{"compound": "rhombohedral CuY₂Mg₃", "space_group": "R-3m", "system": "Lu at the Y position, on 1 of 8 sublattice sites", "method": "PET-MAD-S 1.6 (machine-learned potential)", "substitution energy E_sub [eV]": 0.07}
{"compound": "cubic perovskite SrFeO3", "space_group": "Pm-3m", "system": "Cu substituting for Fe, 1 in 8", "method": "DFT-PBEsol", "remark": "doubtful", "substitution energy E_sub [eV]": 2.81}
{"compound": "tetragonal Zn₁₁Sr", "space_group": "I4₁/amd", "system": "Ag at the Zn position (site 3 of 3), on 1 of 22 sublattice sites", "method": "DFT-r2SCAN", "substitution energy E_sub [eV]": 0.08}
{"compound": "alpha-PbO2-type SnO₂", "space_group": "Pbcn", "system": "Pd at the Sn position, on 1 of 8 sublattice sites", "method": "DFT-HSE06", "remark": "doubtful: it includes the strain energy of another functional's geometry", "substitution energy E_sub [eV]": 4.60}
{"compound": "Ge7Si5C4", "space_group": "P1", "system": "B substituting for C (site 1 of 4), 1 in 8", "method": "PET-OMat-S (machine-learned potential)", "substitution energy E_sub [eV]": -1.18}
{"compound": "rhombohedral Co₂Ca₃O₆", "space_group": "R-3c", "system": "Pt at the Co position (site 1 of 2), on 1 of 8 sublattice sites", "method": "DFT (LDA)", "remark": "doubtful: it includes the strain energy of another functional's geometry", "substitution energy E_sub [eV]": 1.51}
{"compound": "Pt2Ag3", "space_group": "R-3m", "system": "Cu substituting for Ag (next to 6 Ag and 6 Pt), 1 in 21", "method": "rev-vdW-DF2", "remark": "doubtful: it includes the strain energy of another functional's geometry", "substitution energy E_sub [eV]": -0.06}
{"compound": "NiAs-type TiSe", "system": "Ni at the Ti position, on 1 of 18 sublattice sites", "method": "DFT-r2SCAN", "substitution energy E_sub [eV]": 1.76}
{"compound": "tetragonal SnBe₂GeAs₄", "space_group": "I-4", "system": "Si at the Ge position, on 1 of 4 sublattice sites", "method": "DFT-PBEsol", "substitution energy E_sub [eV]": -0.15}
{"compound": "triclinic Ge₄Sb₄S₅Te₅", "space_group": "P1", "system": "Se at the S position (site 4 of 5), on 1 of 10 sublattice sites", "method": "DFT-PBEsol", "remark": "doubtful: it includes the strain energy of another functional's geometry", "substitution energy E_sub [eV]": -0.05}
{"compound": "tetragonal Mg₈Ca", "space_group": "I4/mmm", "system": "Zn at the Mg position (next to 1 Ca and 11 Mg), on 1 of 24 sublattice sites", "method": "DFT-HSE06", "substitution energy E_sub [eV]": -0.02}
{"compound": "trigonal Sn₂PbS₃", "space_group": "P-3m1", "system": "Sb at the Pb position, on 1 of 4 sublattice sites", "method": "DFT-HSE06", "remark": "doubtful: it includes the strain energy of another functional's geometry", "substitution energy E_sub [eV]": 1.22}
{"compound": "trigonal AlTa₂Zr₂C₃", "space_group": "P3m1", "system": "B at the C position (site 4 of 6), on 1 of 24 sublattice sites", "method": "DFT-PBEsol", "substitution energy E_sub [eV]": 0.61}
{"compound": "Y3AlC", "space_group": "Pm-3m", "system": "N substituting for C, 1 in 8", "method": "optPBE-vdW", "substitution energy E_sub [eV]": -2.76}
{"compound": "monoclinic Zr₂HfScN", "space_group": "P2/m", "system": "Ti at the Zr position, on 1 of 12 sublattice sites", "method": "PET-MAD-S 1.6 (machine-learned potential)", "substitution energy E_sub [eV]": 0.31}
{"compound": "tetragonal InTe", "space_group": "I4/mcm", "system": "I substituting for Te, 1 in 16", "method": "r2SCAN+rVV10", "remark": "doubtful: it includes the strain energy of another functional's geometry", "substitution energy E_sub [eV]": 0.19}
{"compound": "D022 Al₃V", "system": "Pd at the vanadium position, on 1 of 9 sublattice sites", "method": "DFT-PBEsol", "substitution energy E_sub [eV]": -0.07}
{"compound": "triclinic Sn₄Si₄CGe₇", "space_group": "P1", "system": "In at the Si position (site 4 of 4), on 1 of 8 sublattice sites", "method": "BEEF-vdW", "remark": "doubtful: it includes the strain energy of another functional's geometry", "substitution energy E_sub [eV]": 0.40}
{"compound": "rhombohedral Rh₃Mg₃Ge", "space_group": "R-3m", "system": "Zn at the Mg position, on 1 of 12 sublattice sites", "method": "DFT-HSE06", "remark": "doubtful: it includes the strain energy of another functional's geometry", "substitution energy E_sub [eV]": 0.18}
{"compound": "C11b AlCr₂", "space_group": "I4/mmm", "system": "Zn at the Al position, on 1 of 9 sublattice sites", "method": "vdW-DF3-opt2", "substitution energy E_sub [eV]": 0.84}
{"compound": "hexagonal ScFrSe₂", "space_group": "P6₃/mmc", "system": "Ra at the Fr position, on 1 of 8 sublattice sites", "method": "DFT-r2SCAN", "remark": "doubtful", "substitution energy E_sub [eV]": -0.18}
{"compound": "hexagonal Ir₃NbY₂", "space_group": "P6₃/mmc", "system": "Sc at the Nb position, on 1 of 6 sublattice sites", "method": "DFT-PBEsol", "substitution energy E_sub [eV]": -0.44}
{"compound": "L10 IrV", "system": "Mo at the vanadium position, on 1 of 16 sublattice sites", "method": "DFT-PBEsol", "substitution energy E_sub [eV]": 0.45}
{"compound": "PtSSe", "system": "As at the Se position (site 2 of 3) in a sheet, on 1 of 9 sublattice sites", "method": "SevenNet-0 (machine-learned potential)", "substitution energy E_sub [eV]": 0.20}
{"compound": "rhombohedral perovskite AlLaO₃", "system": "W at the Al position, on 1 of 8 sublattice sites", "method": "DFT-r2SCAN", "remark": "doubtful", "substitution energy E_sub [eV]": 6.01}
{"compound": "orthorhombic Al₉MoNbTa", "space_group": "Fmm2", "system": "Fe at the Al position (next to 8 Al, 2 Nb and 2 Ta), on 1 of 27 sublattice sites", "method": "DFT-PBEsol", "substitution energy E_sub [eV]": 0.33}
{"compound": "triclinic CaGe₂O₅", "system": "W at the Ca position, on 1 of 4 sublattice sites", "method": "DFT-r2SCAN", "substitution energy E_sub [eV]": 8.74}
{"compound": "half-Heusler RuZrSb", "system": "Si at the Sb position, on 1 of 8 sublattice sites", "method": "DFT-HSE06", "substitution energy E_sub [eV]": 1.15}
{"compound": "β-TaNO", "space_group": "P2₁/c", "system": "Co at the Ta position, on 1 of 8 sublattice sites", "method": "r2SCAN+rVV10", "remark": "doubtful: it includes the strain energy of another functional's geometry", "substitution energy E_sub [eV]": 8.30}
{"compound": "hexagonal Al₂Ni₃Sr", "space_group": "P6/mmm", "system": "In at the Al position, on 1 of 12 sublattice sites", "method": "DFT-HSE06", "substitution energy E_sub [eV]": 0.83}
{"compound": "triclinic Bi₂Sb₄STe₈", "space_group": "P1", "system": "In at the Bi position (next to 2 S and 4 Te), on 1 of 4 sublattice sites", "method": "DFT (LDA)", "remark": "doubtful: it includes the strain energy of another functional's geometry", "substitution energy E_sub [eV]": 0.00}
{"compound": "Ga5Al3N7P", "space_group": "P3m1", "system": "In substituting for Ga (site 3 of 5), 1 in 15", "method": "DFT-PBEsol", "substitution energy E_sub [eV]": 1.35}